Compound; Symmetry; Case; Functional; Remark; Result
Ga2Al2PAs3; Fmm2; biaxially strained by -0.75% in the (001) plane; DFT (PBEsol); -; "E_strained − E_unstrained 0.919 meV atom⁻¹; mean biaxial stress (tension positive) -0.896 GPa"
In4AlP4As; Imm2; -1.5% biaxial strain in the (010) plane; r2SCAN meta-GGA; -; "E_strained − E_unstrained 4.942 meV atom⁻¹; mean biaxial stress (tension positive) -2.119 GPa"
Sc2Se3; Immm; uniaxial [010] strain of +1%; SCAN+rVV10; -; "E_strained − E_unstrained 0.863 meV atom⁻¹; axial stress under uniaxial loading (tensile positive) 1.393 GPa"
rhombohedral KNbO3; R3m; uniaxial [1-100] strain of -0.75%; TM; -; "E_strained − E_unstrained 0.570 meV atom⁻¹; axial stress under uniaxial loading (tensile positive) -0.741 GPa"
Al5Sb3As2; Cm; biaxially strained by +1.5% in the (001) plane; r2SCAN meta-GGA; -; "E_strained − E_unstrained 4.186 meV atom⁻¹; mean biaxial stress (tension positive) 1.651 GPa"
Al4GaN5; Immm; biaxially strained by -2.4% in the (001) plane; DFT (PBEsol); -; "E_strained − E_unstrained 20.88 meV atom⁻¹; mean biaxial stress (tension positive) -17.04 GPa"
NaInSe2; P-3m1; biaxially strained by -2% in the (0001) plane; PET-OMat-S (machine-learned potential); -; "E_strained − E_unstrained 6.072 meV atom⁻¹; mean biaxial stress (tension positive) -2.076 GPa"
SrCa3S4; P4/mmm; uniaxial strain ∥ [110]: +1.5%, transverse dimensions constant; vdW-DF2; -; "E_strained − E_unstrained 1.926 meV atom⁻¹; axial stress under uniaxial loading (tensile positive) 1.514 GPa"
CuInTe2; I-42d; -3% uniaxial strain along [100], other dimensions held; r2SCAN meta-GGA; -; "E_strained − E_unstrained 5.888 meV atom⁻¹; axial stress under uniaxial loading (tensile positive) -2.112 GPa"
Al2CO; R-3m; +3% biaxial (11-20) strain at constant perpendicular cell length; MACE-MPA-0 (machine-learned potential); -; "E_strained − E_unstrained 21.89 meV atom⁻¹; mean biaxial stress (tension positive) 10.31 GPa"
Mg2In2O5; R3m; uniaxial [0001] strain of +3%; DFT (PBEsol); -; "E_strained − E_unstrained 5.772 meV atom⁻¹; axial stress under uniaxial loading (tensile positive) 4.784 GPa"
CsSrBiBr6; P312; biaxially strained by +1.6% in the (11-20) plane; DFT (PBEsol); -; "E_strained − E_unstrained 0.609 meV atom⁻¹; mean biaxial stress (tension positive) 0.138 GPa"
zinc-blende ZnS; -; strained +2.25% in shear between [110] and [001]; r²SCAN+D3(BJ)-ATM; -; "E_strained − E_unstrained 1.541 meV atom⁻¹; stress in shear 1.135 GPa"
theta-Al2O3; -; uniaxial [010] strain of -1.5%; r2SCAN meta-GGA; -; "E_strained − E_unstrained 2.530 meV atom⁻¹; axial stress under uniaxial loading (tensile positive) -5.842 GPa"
YSc2InN4; Pmm2; +2% biaxial (010) strain at constant perpendicular cell length; r2SCAN meta-GGA; -; "E_strained − E_unstrained 12.79 meV atom⁻¹; mean biaxial stress (tension positive) 8.019 GPa"
L10 AuCu; P4/mmm; -2.4% uniaxial strain along [001]; revTPSS; doubtful: the k-mesh, or the interpolation on it, may be too coarse; "E_strained − E_unstrained 2.555 meV atom⁻¹; axial stress under uniaxial loading (tensile positive) -0.932 GPa"